Calculated properties

At the r²SCAN+U level, RaCoTeO6 in C2 shows a distance to the next valence band of its spin of 0.09 eV.